DFT results

Within r2SCAN, a Sc monovacancy next to N incorporated on the O sublattice in C-type scandium(III) oxide (charge -3, C1 symmetry, atom: the defect's N, with 3 Sc as neighbours) (remark: the defect has a further local mode, which wasn't calculated) is found to have an on-site force constant (stiffest axis, with all other atoms held) of 20.4 eV/Å², an on-site force constant (middle axis, with all other atoms held) of 10.6 eV/Å² and an on-site force constant (softest axis, with all other atoms held) of 4.42 eV/Å².

Within r2SCAN, a W monovacancy next to O incorporated on the Se sublattice in 2H-tungsten(IV) selenide (2H polytype, at the measured lattice, charge -3, Cs symmetry, atom: the defect's O, with 2 W as neighbours) is found to have an on-site force constant (stiffest axis, with all other atoms held) of 20.2 eV/Å², an on-site force constant (middle axis, with all other atoms held) of 12.4 eV/Å² and an on-site force constant (softest axis, with all other atoms held) of 5.70 eV/Å².